First-principles data

neutral aqueous hydrolysis of TaO(OH)2–OTaO(OH)2 (a cluster mimicking Ta2O5) at the Ta–O bond, 4 further explicit waters, in pure water, hydrolysis; LC-ωPBE-D3(BJ)/SMD//B3LYP-D4 (remark: this method missed its lab check; the metal has fewer neighbors than in many solids, so may react far more easily than its film; the metal may hold too few waters; ωB97M-V's barriers on metals are below measured ones; forms with a further bridge, which can be much lower, were left out); Δ‡G at 25 °C (greatest increase from the reactants or any preceding local minimum) 65.9 kJ/mol; common logarithm of the transition-state theory (TST) rate per bond per second in pure water at 25 °C 1.2
oxidative attack of aqueous ClO⁻ on the Si–Ge bond of the SiH(OH)2–GeH3 cluster model of SiGe, 3 further explicit waters, etchant at 1 mol/L, multistep oxidation; ωB97M-V/C-PCM//B3LYP-D4 (remark: this method missed its lab check; only the oxidant's O transfer was searched, and its Cl transfer may be much faster; ωB97M-V's barriers for Ge and SiGe are far above those from measured etch rates); Δ‡G at 25 °C (greatest increase from the reactants or any preceding local minimum) 34.1 kJ/mol; log₁₀(k_TST/s⁻¹) per bond (25 °C, [etchant] = 1 M) 6.8
aqueous oxidation of the Si-Ge bond in SiH3-GeH3, a cluster model of SiGe, by peracetic acid with HF, 3 further explicit waters, etchant at 1 mol/L, its parts already together, one-step oxidation; LC-ωPBE-D3(BJ)/SMD//B3LYP-D4 (remark: this method missed its lab check; ωB97M-V's barriers for Ge and SiGe are far above those from measured etch rates); Δ‡G at 25 °C (greatest increase from the reactants or any preceding local minimum) 136.7 kJ/mol; base-10 logarithm of the per-bond Eyring rate in s⁻¹ at 25 °C and a pre-associated etchant concentration of 1 mol L⁻¹ -11.2
the aqueous cleavage of the Si-Si bond of SiH2(SiH3)-SiH3 (a cluster model of silicon) by HF, 2 further explicit waters, etchant at 1 mol/L, associative path; ωB97M-V/C-PCM//B3LYP-D4 (remark: this method missed its lab check); Δ‡G at 25 °C (greatest increase from the reactants or any preceding local minimum) 143.2 kJ/mol; log₁₀(k_TST/s⁻¹) per bond (25 °C, [etchant] = 1 M) -12.3
the aqueous cleavage of the Si-O bond of Si(OSiH3)2(CH3)-OSiH3 (a cluster model of a low-k organosilicate) by acid hydrolysis with H3O⁺, 3 further explicit waters, etchant at 1 mol/L, an alternative to the lowest path found, associative path; PBE0-D3(BJ)/SMD//B3LYP-D4 (remark: this method missed its lab check; probably too high, as the hydronium must stay beside the bond); Δ‡G at 25 °C (greatest increase from the reactants or any preceding local minimum) 100.3 kJ/mol
the aqueous cleavage of the Al-N bond of Al(OH)2(H2O)-NH2 (a cluster model of AlN) by HBr, 3 further explicit waters, etchant at 1 mol/L, its parts already together, an alternative to the lowest path found, direct path with no adduct; PBE0-D3(BJ)/SMD//B3LYP-D4 (remark: this method missed its lab check; the metal has fewer neighbors than in many solids, so may react far more easily than its film; the metal may hold too few waters; ωB97M-V's barriers on metals are below measured ones); Δ‡G at 25 °C (greatest increase from the reactants or any preceding local minimum) 56.9 kJ/mol
HF2⁻-mediated Si-Si bond rupture of SiF3-SiH2PH2 in aqueous solution, a cluster model of n-type (P-doped) Si, 3 further explicit waters, etchant at 1 mol/L, an alternative to the lowest path found, associative path; ωB97M-V/C-PCM//B3LYP-D4 (remark: this method missed its lab check; rough, as a constrained structure stands in for a saddle); Δ‡G at 25 °C (greatest increase from the reactants or any preceding local minimum) 60.5 kJ/mol
Ge-N bond-breaking reaction in wet etching of an oxidized germanium nitride surface (modeled as the cluster GeF3-NH2) by aqueous OH⁻, 3 further explicit waters, etchant at 1 mol/L, an alternative to the lowest path found, associative path; ωB97M-V/C-PCM//B3LYP-D4 (remark: this method missed its lab check); Δ‡G at 25 °C (greatest increase from the reactants or any preceding local minimum) 43.9 kJ/mol
aqueous Si-O scission with H3PO4 as the etching species (Si(OSiH3)F2-OSiH3 cluster for SiO2), no further explicit waters, etchant at 1 mol/L, associative path; ωB97M-V/SMD//B3LYP-D4 (remark: this method missed its lab check); Δ‡G at 25 °C (greatest increase from the reactants or any preceding local minimum) 62.8 kJ/mol; log₁₀(k_TST/s⁻¹) per bond (25 °C, [etchant] = 1 M) 1.8; log10 of the bimolecular Eyring rate constant per bond (L mol⁻¹ s⁻¹, 25 °C, dilute limit) 1.8
oxidative attack of aqueous H2O2, together with HCl, on the Ge–Si bond of the SiGe model cluster Ge(SiH3)(OH)2-SiH3, 3 further explicit waters, etchant at 1 mol/L, its parts already together, a second alternative to the lowest path found, multistep oxidation; PBE0-D3(BJ)/SMD//B3LYP-D4 (remark: this method missed its lab check; ωB97M-V's barriers for Ge and SiGe are far above those from measured etch rates); Δ‡G at 25 °C (greatest increase from the reactants or any preceding local minimum) 92.8 kJ/mol
rupture of the Mo–O bond of MoO2(OH)-OMoO2OH (a molecular model of MoO3) on attack by acetic acid in water, 3 further explicit waters, etchant at 1 mol/L, a path on which the metal first binds the new group; LC-ωPBE-D3(BJ)/SMD//B3LYP-D4 (remark: this method missed its lab check; the metal has fewer neighbors than in many solids, so may react far more easily than its film; the metal may hold too few waters; ωB97M-V's barriers on metals are below measured ones; forms with a further bridge, which can be much lower, were left out); Δ‡G at 25 °C (greatest increase from the reactants or any preceding local minimum) 40.7 kJ/mol; log₁₀(k_TST/s⁻¹) per bond (25 °C, [etchant] = 1 M) 5.7
In-O cleavage reaction in the wet etch of In silicate by aqueous HF2⁻ (model cluster In(OH)2(H2O)-OSi(OH)3), 3 further explicit waters, etchant at 1 mol/L, an alternative to the lowest path found, a path on which the metal first binds the new group; PBE0-D3(BJ)/SMD//B3LYP-D4 (remark: this method missed its lab check; the metal has fewer neighbors than in many solids, so may react far more easily than its film; the metal may hold too few waters; ωB97M-V's barriers on metals are below measured ones; forms with a further bridge, which can be much lower, were left out); Δ‡G at 25 °C (greatest increase from the reactants or any preceding local minimum) 36.3 kJ/mol
aqueous In-P scission with HF as the etching species (In(OH)2(H2O)-PH2 cluster for InP), 4 further explicit waters, etchant at 1 mol/L, a path on which the metal first binds the new group; ωB97M-V/SMD//B3LYP-D4 (remark: this method missed its lab check; the metal has fewer neighbors than in many solids, so may react far more easily than its film; the metal may hold too few waters; ωB97M-V's barriers on metals are below measured ones); activation free energy at 25 °C (largest rise from the reactants or any earlier minimum, on or off the pathway) 83.2 kJ/mol; log₁₀(k_TST/s⁻¹) per bond (25 °C, [etchant] = 1 M) -1.8
aqueous cleavage of the Si-O bond of SiF3-OAl(OH)3⁻ (a cluster model of a silicate of Al) by HF with H3O⁺, 3 further explicit waters, etchant at 1 mol/L, its parts already together, associative path; PBE0-D3(BJ)/SMD//B3LYP-D4 (remark: this method missed its lab check; the metal has fewer neighbors than in many solids, so may react far more easily than its film; the metal may hold too few waters; forms with a further bridge, which can be much lower, were left out); Δ‡G at 25 °C (greatest increase from the reactants or any preceding local minimum) 40.6 kJ/mol; base-10 logarithm of the per-bond Eyring rate in s⁻¹ at 25 °C and a pre-associated etchant concentration of 1 mol L⁻¹ 5.7
cleavage of the Si–O bond in the cluster model Si(NH2)3–OSiH3 of silicon oxynitride by HF with HCl in water, 3 further explicit waters, etchant at 1 mol/L, its parts already together, an alternative to the lowest path found, associative path; ωB97M-V/SMD//B3LYP-D4 (remark: this method missed its lab check); Δ‡G at 25 °C (greatest increase from the reactants or any preceding local minimum) 102.1 kJ/mol
aqueous-phase H2F3⁻ attack cleaving the B–O linkage of a BF2-OSi(OH)3 cluster representing borosilicate glass, 3 further explicit waters, etchant at 1 mol/L, associative path; ωB97M-V/SMD//B3LYP-D4 (remark: this method missed its lab check); activation free energy at 25 °C (largest rise from the reactants or any earlier minimum, on or off the pathway) 91.1 kJ/mol; log₁₀(k_TST/s⁻¹) per bond (25 °C, [etchant] = 1 M) -3.2; log10 of the bimolecular Eyring rate constant per bond (L mol⁻¹ s⁻¹, 25 °C, dilute limit) 8.7
water-induced Si–H scission in the Si model cluster Si(SiH3)3-H under aqueous conditions, 6 further explicit waters, in pure water, an alternative to the lowest path found, associative path; PBE0-D3(BJ)/SMD//B3LYP-D4 (remark: this method missed its lab check); Δ‡G at 25 °C (greatest increase from the reactants or any preceding local minimum) 133.4 kJ/mol
wet-etch step in which aqueous HF2⁻ breaks the Si-Ge bond of the SiGe cluster model Si(SiH3)2(OH)-GeH3, 3 further explicit waters, etchant at 1 mol/L, associative path; LC-ωPBE-D3(BJ)/SMD//B3LYP-D4 (remark: this method missed its lab check; ωB97M-V's barriers for Ge and SiGe are far above those from measured etch rates); Δ‡G at 25 °C (greatest increase from the reactants or any preceding local minimum) 67.4 kJ/mol; log₁₀(k_TST/s⁻¹) per bond (25 °C, [etchant] = 1 M) 1.0
aqueous Ti-O scission with HCl as the etching species (Ti(OH)2F-OTi(OH)3 cluster for TiO2), 3 further explicit waters, etchant at 1 mol/L, its parts already together, an alternative to the lowest path found, a path on which the metal first binds the new group; r²SCAN-D4/SMD//B3LYP-D4 (remark: this method missed its lab check; the metal has fewer neighbors than in many solids, so may react far more easily than its film; the metal may hold too few waters; ωB97M-V's barriers on metals are below measured ones; forms with a further bridge, which can be much lower, were left out); Δ‡G at 25 °C (greatest increase from the reactants or any preceding local minimum) 53.7 kJ/mol
aqueous Ge-O scission with H3PO4 as the etching species (Ge(OH)3-OGe(OH)3 cluster for GeO2), 1 further explicit water, etchant at 1 mol/L, associative path; ωB97M-V/SMD//B3LYP-D4 (remark: this method missed its lab check); Δ‡G at 25 °C (greatest increase from the reactants or any preceding local minimum) 40.2 kJ/mol; log₁₀(k_TST/s⁻¹) per bond (25 °C, [etchant] = 1 M) 5.7; log10 of the bimolecular Eyring rate constant per bond (L mol⁻¹ s⁻¹, 25 °C, dilute limit) 7.1
the aqueous cleavage of the Si-Cl bond of Si(SiH3)3-Cl (a cluster model of silicon after a halogen's etch) by acid hydrolysis with H3O⁺, 2 further explicit waters, etchant at 1 mol/L, associative path; ωB97M-V/C-PCM//B3LYP-D4 (remark: this method missed its lab check; rough, as its top isn't a saddle; probably too high, as the hydronium must stay beside the bond); Δ‡G at 25 °C (greatest increase from the reactants or any preceding local minimum) 95.2 kJ/mol; log₁₀(k_TST/s⁻¹) per bond (25 °C, [etchant] = 1 M) -3.9
the aqueous cleavage of the Si-Si bond of SiH2(NH2)-SiH3 (a cluster model of silicon-rich nitride) by water, 3 further explicit waters, in pure water, associative path; PBE0-D3(BJ)/SMD//B3LYP-D4 (remark: this method missed its lab check); Δ‡G at 25 °C (greatest increase from the reactants or any preceding local minimum) 71.3 kJ/mol; common logarithm of the transition-state theory (TST) rate per bond per second in pure water at 25 °C 0.3
the aqueous cleavage of the Zr-O bond of Zr(OH)F2-OZr(OH)3 (a cluster model of ZrO2) by HCl, 3 further explicit waters, etchant at 1 mol/L, its parts already together, a path on which the metal first binds the new group; PBE0-D3(BJ)/SMD//B3LYP-D4 (remark: this method missed its lab check; the metal has fewer neighbors than in many solids, so may react far more easily than its film; the metal may hold too few waters; ωB97M-V's barriers on metals are below measured ones; forms with a further bridge, which can be much lower, were left out); Δ‡G at 25 °C (greatest increase from the reactants or any preceding local minimum) 46.5 kJ/mol; base-10 logarithm of the per-bond Eyring rate in s⁻¹ at 25 °C and a pre-associated etchant concentration of 1 mol L⁻¹ 4.6
Si(OH)3-Si(GeH3)3 + HF reaction in water (Si-Si cleavage, SiGe cluster model), 3 further explicit waters, etchant at 1 mol/L, associative path; r²SCAN-D4/SMD//B3LYP-D4 (remark: this method missed its lab check); Δ‡G at 25 °C (greatest increase from the reactants or any preceding local minimum) 54.3 kJ/mol; log₁₀(k_TST/s⁻¹) per bond (25 °C, [etchant] = 1 M) 3.3